compound	symmetry	case	method	remark	three-axis-averaged transverse orbital Δρ/ρ(0) at Bℓ = 100 T nm (ℓ the mean free path) [%]	three-axis-averaged transverse orbital Δρ/ρ(0) at Bℓ = 1000 T nm (ℓ the mean free path) [%]	longitudinal orbital MR (three-axis average, field × mean free path = 100 T nm) [%]	longitudinal orbital MR (three-axis average, field × mean free path = 1000 T nm) [%]
Sn2Mo	No. 180	r2SCAN-optimized geometry	PBEsol + Boltzmann transport with a constant mean free path	not checked against measurements	2.5	75	0.79	16
CaMg2	P63/mmc	r2SCAN structure	PBEsol + Boltzmann transport with a constant mean free path	not checked against measurements	7.0	120	3.1	35
AlAu2Zr3	No. 227	r2SCAN-optimized geometry	r2SCAN with spin–orbit coupling + Boltzmann transport with a constant mean free path	not checked against measurements	5.9	110	3.7	49
Ca5Cu2Cd	I4/mcm	r2SCAN structure	r2SCAN + Boltzmann transport with a constant mean free path	not checked against measurements	6.4	130	3.5	51
RbTe6	No. 15	structure optimized with r2SCAN, axes chosen so that c > a > b	LAK + Boltzmann transport with a constant mean free path	not checked against measurements; without dispersion, so weakly bound layers or chains may lie too far apart	2.5	120	1.4	51
Cr3Si-type SnMo3	-	r2SCAN-optimized geometry	HSE06 + Boltzmann transport with a constant mean free path	not checked against measurements	1.3	29	0.24	3.2
Ga2NiLa	No. 65	r²SCAN meta-GGA geometry, axes labelled b, c, a from longest to shortest	LAK + Boltzmann transport with a constant mean free path	not checked against measurements	2.3	54	1.3	26
Cu3AsS4	No. 215	r2SCAN-optimized geometry	PBEsol + Boltzmann transport with a constant mean free path	not checked against measurements	1.6	52	1.6	30
Zr3O	No. 155	r2SCAN-optimized geometry	LAK + Boltzmann transport with a constant mean free path	not checked against measurements	4.5	97	2.0	33
CeMg2Si2-type Pd2BaAs2	-	r2SCAN-optimized geometry	r2SCAN + Boltzmann transport with a constant mean free path	not checked against measurements	0.72	17	0.16	3.1
InZr2N	No. 194	r2SCAN-optimized geometry	r2SCAN with spin–orbit coupling + Boltzmann transport with a constant mean free path	not checked against measurements	2.2	53	0.49	8.5
Cu2CaSi2	No. 139	r2SCAN-optimized geometry	r2SCAN + Boltzmann transport with a constant mean free path	not checked against measurements	0.49	19	0.20	9.1